Task: estimate the rMS-RPBEl result for a film, in (001) orientation, of IrRh₂ (about 11 Å thick).
Answer: work function φ 5.26 eV

Task: estimate the PET-MAD-S 1.6+D3(BJ) (machine-learned potential) result for S₈Sn₃Zr (space group P3m1).
Answer: isotropic shear modulus μ (Hill approximation) 21.68 GPa, E_Hill 54.65 GPa, c11 131.3 GPa, c12 39.62 GPa, c13 12.02 GPa and c33 34.02 GPa